{"formula": "HfTaC2", "sg": "R-3m", "case": "(10-14) surface", "xc": "RPBE", "remark": "on (10−14), O next to Hf, H to C and Hf", "barrier to splitting adsorbed H2O in RPBE [eV]": 0.40, "transition-state energy for splitting H2O in RPBE [eV]": -0.02}
{"formula": "MgHg2Cd2Te5", "sg": "I-4m2", "xc": "HSE06+D3", "theoretical least direct gap [eV]": 1.16, "theoretical band gap with spin-orbit coupling [eV]": 0.87, "density [g/cm³]": 6.44, "energy above competing phases [meV/atom]": 17}
{"formula": "MnFe2Co", "sg": "I4/mmm", "xc": "r2SCAN meta-GGA", "formation energy [eV/atom]": 0.04}
{"formula": "CaPd4Sb2", "sg": "P42/mnm", "case": "(211) surface", "xc": "RPBE", "adsorption energy of H by RPBE [eV]": -0.28, "adsorption energy of O by RPBE [eV]": 0.35, "adsorption energy of H less that of O by RPBE [eV]": -0.63}
{"formula": "Ba7BiTi20O36", "sg": "P1", "xc": "r²SCAN+U", "shear modulus [GPa]": 86, "Young's modulus [GPa]": 214}
{"formula": "WIr4", "sg": "R-3m", "xc": "r2SCAN meta-GGA", "shear modulus [GPa]": 203, "Young's modulus [GPa]": 513}
{"formula": "MgNiO2", "sg": "R-3m", "xc": "r²SCAN+U", "net magnetic moment [μB/atom]": 0.00}
{"formula": "takedaite (tricalcium diborate)", "case": "(0001) slab", "xc": "r2SCAN meta-GGA", "adsorption energy of H2O on a metal or metalloid ion [eV]": -0.82, "adsorption energy of CO on a metal or metalloid ion [eV]": -0.27, "adsorption energy of CO on a metal or metalloid ion less that of H2O [eV]": 0.54}
{"formula": "ordered Hf0.75Zr0.25N", "sg": "Pm-3m", "case": "(100) slab", "xc": "the study of adsorption in HSE06+D4 (starting from r²SCAN's structures)", "remark": "on one of two sides that nearly tie", "adsorption energy of H by HSE06+D4 [eV]": -0.63}
{"formula": "Cd(OH)2", "sg": "P-3m1", "xc": "the RPA on parting layers (on PBEsol's orbitals, with r²SCAN+rVV10's spacing and relaxation)", "exfoliation energy by the RPA [meV/Å²]": 25.6}
{"formula": "Ti4MoC4", "sg": "I4/m", "case": "silicon interstitial (Si_i)", "xc": "r2SCAN meta-GGA", "binding energy of one added Si atom [eV]": -1.80, "volume that one added Si atom takes up [Å³]": 12.7, "change of the cell's net moment with one Si atom added [μB]": 0.00}
{"formula": "Ag2CdSiTe3Se", "sg": "P1", "case": "(010) slab", "xc": "r2SCAN meta-GGA", "surface energy [J/m2]": 0.26}
{"formula": "chalcopyrite MgGeSb2", "case": "chromium at the germanium position (CrGe)", "xc": "r²SCAN+rVV10, against HSE06's band edges", "defect's acceptor level, above the valence-band top [eV]": 0.47, "defect's deepest level, from the nearer band edge [eV]": 0.47}
{"formula": "SiO2", "sg": "Ibam", "case": "Cr on Si's site", "xc": "the study of a defect (r²SCAN, along one configuration coordinate)", "width of the defect's emission band at half its height, at 300 K [eV]": 0.90, "defect's Huang-Rhys factor": 13.3}
{"formula": "KCdAs", "sg": "P4/nmm", "xc": "r2SCAN meta-GGA", "theoretical least direct gap [eV]": 0.66}
{"formula": "Tb2FeSi2", "sg": "C2/m", "xc": "r2SCAN meta-GGA", "shear modulus [GPa]": 65, "Young's modulus [GPa]": 157}
{"formula": "LaNi4Sb3O12", "sg": "P1", "case": "(11-1) surface", "xc": "r²SCAN+U+rVV10", "surface energy [J/m2]": 1.36}
{"formula": "stannite Ag2ZnSiS4", "xc": "r2SCAN meta-GGA", "formation energy [eV/atom]": -0.58}
{"formula": "La2SbTe3", "sg": "P4/nmm", "case": "(112) slab", "xc": "r²SCAN+rVV10", "work function [eV]": 4.11}
{"formula": "Hf2Os3Al", "sg": "R-3m", "case": "(11-23) surface", "xc": "r2SCAN meta-GGA", "surface energy [J/m2]": 2.43}
{"formula": "CdBe4Te5", "sg": "I-4m2", "xc": "DD-RSH-CAM with spin-orbit coupling", "theoretical band gap [eV]": 2.45}
{"formula": "Gd3LuTa12O36", "sg": "Cm", "xc": "r2SCAN meta-GGA", "formation energy [eV/atom]": -3.29}
{"formula": "AgCd2GaS4", "sg": "Pmn21", "case": "neutral vacancy on the cadmium sublattice (VCd)", "xc": "r2SCAN meta-GGA", "change of the net moment by a vacancy [μB]": 1.45}
{"formula": "Cu2HgSnTe2Se2", "sg": "C2", "case": "(111) surface", "xc": "r²SCAN+rVV10", "surface energy [J/m2]": 0.46}